[PBEsol + dilute-defect thermodynamics] orthorhombic HfAl (space group Cmcm, #63), 0.2 at.% Al-rich (remark: the same calculation in r2SCAN missed its lab check on diffusion in compounds): apparent activation energy for diffusion parallel to c by the Al vacancy mechanism at 300 °C, formation and migration energies combined = 3.69 eV, apparent activation energy for diffusion parallel to c by the Hf vacancy mechanism at 300 °C, formation and migration energies combined = 4.02 eV, apparent c-axis diffusion activation energy at 300 °C, Hf antisite–vacancy complex mechanism, formation plus migration = 5.77 eV, E_a,eff for Al_i-mediated diffusion along [001] at 300 °C (formation + migration) = 3.92 eV, E_a,eff for Hf_i-mediated diffusion along [001] at 300 °C (formation + migration) = 5.57 eV
[PBEsol + dilute-defect thermodynamics] orthorhombic Cu3Al (space group Pmmn, #59), 0.2 at.% Cu excess, a < b (remark: the same calculation in r2SCAN missed its lab check on diffusion in compounds): apparent activation energy for diffusion parallel to c by the Al vacancy mechanism at 300 °C, formation and migration energies combined = 5.65 eV, apparent activation energy for diffusion parallel to c by the Cu vacancy mechanism at 300 °C, formation and migration energies combined = 2.09 eV, E_a,eff for Cu_i-mediated diffusion along [001] at 300 °C (formation + migration) = 3.33 eV
[PBEsol + dilute-defect thermodynamics] tetragonal Al3Zr (space group I4/mmm, #139), Zr-rich by 0.2 at.%, D0_23 phase (remark: the same calculation in r2SCAN missed its lab check on diffusion in compounds): effective E_a of diffusion by the Al vacancy mechanism at 300 °C, basal plane, sum of formation and migration energies = 2.17 eV, effective E_a of diffusion by the Zr vacancy mechanism at 300 °C, basal plane, sum of formation and migration energies = 6.22 eV, Q_eff ⊥ c (300 °C, Zr antisite-vacancy pair, formation + migration) = 2.31 eV, in-plane (basal) effective diffusion activation energy for interstitial Al at 300 °C, sum of formation and migration energies = 3.47 eV, in-plane (basal) effective diffusion activation energy for interstitial Zr at 300 °C, sum of formation and migration energies = 4.24 eV
[PBEsol + dilute-defect thermodynamics] tetragonal Al3Ta (space group I4/mmm, #139), Ta-rich by 0.2 at.%, D0_22 phase (remark: the same calculation in r2SCAN missed its lab check on diffusion in compounds): effective E_a of diffusion by the Al vacancy mechanism at 300 °C, basal plane, sum of formation and migration energies = 2.31 eV, Q_eff ⊥ c (300 °C, Al antisite-vacancy pair, formation + migration) = 10.12 eV, Q_eff ⊥ c (300 °C, Ta antisite-vacancy pair, formation + migration) = 2.41 eV, in-plane (basal) effective diffusion activation energy for interstitial Al at 300 °C, sum of formation and migration energies = 5.50 eV, in-plane (basal) effective diffusion activation energy for interstitial Ta at 300 °C, sum of formation and migration energies = 6.51 eV
[r²SCAN + dilute-defect thermodynamics] monoclinic Al8Mo3 (space group C2/m, #12), off-stoichiometric, +0.2 at.% Al, cell angle beta = 101 deg (remark: this method missed its lab check on diffusion in compounds): total effective barrier to diffusion via V_Al in the a direction at 300 °C, formation and migration included = 3.86 eV, effective diffusion activation energy E_a at 300 °C, Al self-interstitial mechanism, a direction, sum of formation and migration energies = 4.74 eV
[PBEsol + dilute-defect thermodynamics] orthorhombic ZrAl (space group Cmcm, #63), 0.2 at.% Al-rich (remark: the same calculation in r2SCAN missed its lab check on diffusion in compounds; a lower path may exist): effective activation energy for diffusion via Al vacancies along the b axis at 300 °C (formation + migration) = 7.42 eV, Arrhenius activation energy of D_b for the Al antisite-vacancy pair at 300 °C, including defect formation and migration = 3.88 eV, Arrhenius activation energy of D_b for the Zr antisite-vacancy pair at 300 °C, including defect formation and migration = 6.74 eV, effective E_a of diffusion by the divacancy mechanism at 300 °C, b direction, sum of formation and migration energies = 6.44 eV
[RPBE + dilute-defect thermodynamics] Zr3Al (space group Pm-3m), 0.2 at.% excess Al (remark: the same calculation in r2SCAN missed its lab check on diffusion in compounds): effective activation energy for Al vacancy-mediated diffusion at 300 °C (formation + migration) = 4.79 eV, effective activation energy for Zr vacancy-mediated diffusion at 300 °C (formation + migration) = 2.76 eV, E_a = E_f + E_m for diffusion mediated by Al antisite-vacancy pairs at 300 °C, effective value = 2.63 eV, total effective activation energy Q for diffusion by Al_i at 300 °C, sum of interstitial formation and migration terms = 3.19 eV, total effective activation energy Q for diffusion by Zr_i at 300 °C, sum of interstitial formation and migration terms = 4.95 eV